{"formula": "amorphous SiO2 with 4.1 OH per nm²", "case": "C atom (in C10H31N5Ta; bonded to 3 H and N; one of 10 alike) of reacted Ta(NMe2)5 (turned into C10H31N5Ta (with H from the slab, on O)), coverage 0.69 per nm²", "xc": "HSE06 ΔSCF on r2SCAN+rVV10 geometries", "remark": "its lab check passed, but had no case like this; one small patch, and a learned potential made the glass; the surface is metastable, as it has a lower form; other products may be lower", "C 1s BE (vs. E_vac of the adsorbate-free surface, one-point calibration to experiment) [eV]": 290.66}